DFT results

Within HSE06 hybrid DFT, vanadium (V, which isn't a vacancy) on Si's site in 3C-SiC in F-43m (3C polytype, charge 0, spin 1/2, about D2d symmetry, nucleus: Si with 4 C at 1.87 to 1.89 Å, 3.1 Å from the atom with the most spin, mean of 8 alike) (remark: the isotropic part lacks core polarization) is found to have an isotropic hyperfine constant a(²⁹Si) of -24.3 MHz and an anisotropic HF interaction constant b for ²⁹Si (defined by A∥ = a + 2b) of -1.54 MHz.
Within r²SCAN+rVV10, ZnEt2 adsorbed on bare amorphous Al2O3 (coverage 0.90 per nm², intact) (remark: one small patch, and a learned potential made the glass; at best metastable, as a reacted form is lower in r2SCAN+rVV10; a bond of the surface opens) is found to have a d$_{min}$(Zn_ads-Al_surf) of 2.74 Å, a d$_{min}$(C_ads-Al_surf) of 2.09 Å, a d$_{min}$(Zn_ads-O_surf) of 2.07 Å, a maximum adsorption-induced Zn–C bond length change of 0.226 Å and a maximum adsorption-induced C–H bond length change of 0.014 Å.
Within LC-ωPBE-D3(BJ)/SMD//B3LYP-D4, F⁻-induced Si-N bond rupture with NH$_{4}$⁺ present in the Si(CH$_{3}$)(OH)$_{2}$-NHSiH$_{3}$ cluster model of SiCN in aqueous media (with 3 extra water molecules treated explicitly, 1 mol L⁻¹ preassembled etchant, via an associative pathway) (remark: this method missed its lab check) is found to have a ΔG of the product complex vs. separated reactants (25 °C) of -2.6 kJ/mol.
Within PBEsol on HSE06 geometries, a pair made of indium-site germanium and indium-site magnesium in bixbyite In$_{2}$O$_{3}$ (charge +1, spin 1/2, on the In site with 6 O at a mean 2.18 Å and the In site with 6 O at a mean 2.19 Å, about C1 symmetry, nucleus: In with 6 O at 2.16 to 2.32 Å, 2.32 Å from the atom with the most spin) (remark: a lower, rearranged state exists; the isotropic part lacks core polarization) is found to have a ¹¹⁵In isotropic hyperfine constant of -61.6 MHz and a b(¹¹⁵In) (A∥ = a + 2b) of -1.74 MHz.
Within r²SCAN on HSE06 geometries, a pair made of nitrogen-site carbon and nitrogen-site sulfur in BN in F$\bar{4}$3m (charge +1, spin 1/2, about Cs symmetry, nucleus: B with 4 N at 1.56 to 1.58 Å, 3.97 Å from the atom with the most spin) is found to have a ¹¹B quadrupolar coupling constant C$_{Q}$ of 0.31 MHz and a spin-up minus spin-down electron count in the atom's Voronoi cell of 0.012 electrons.
The Mg-C pair (Mg on Mo's site and interstitial C) in Mo in Im-3m (108-site supercell) was studied in PBEsol on rescaled r²SCAN geometries (remark: not checked against measurements; the interaction reaches far, so further shells and periodic images may matter), where its E$_{b}$ of the most stable configuration found (E$_{b}$ > 0 for attraction) equals 0.232 eV.
Within LAK with a full core hole on r²SCAN geometries, an O atom (neighbours Ga at 1.95 Å (which has 6 O), Ga at 2.00 Å (5 O), Ga at 2.02 Å (5 O), In at 2.33 Å (6 O)) in amorphous indium gallium oxide with an atomic In:Ga ratio of 1:1 (sample 5, generated by quenching, no defect introduced, smeared by 1 eV, energy axis anchored to the peak position measured for ZnO) (remark: such values missed their lab check; a learned potential made the glass) is found to have an oxygen K-edge XAS onset (0.25 Mb cross-section threshold) of 532.61 eV, an intensity-weighted mean energy of the O K-edge absorption (528–548 eV) of 538.74 eV, an O K-edge NEXAFS peak position (1st of 3) of 534.8 eV, an O K-edge absorption peak energy (2nd of 3 peaks) of 537.0 eV and an energy of the 3rd of 3 peaks in the O K-edge XAS spectrum of 540.1 eV.
Within rev-vdW-DF2, the reaction Rh(CH2CHCH2)(CO)2* → Rh(CH2CHCH2)(CO)* + CO* on Si-terminated MnP-type RhSi(011) (axes b < a < c) precovered with 3.8 CH2CHCH2 per nm² (1.58 nm² cell) (remark: this method missed its lab check on clean surfaces' barriers; the layer has a lower arrangement that the search missed; the layer rearranges into a higher form than its reference, and a lower one may exist) is found to have a forward barrier E$_{a}$,fwd, referenced to the adsorbed reactant of 0.32 eV.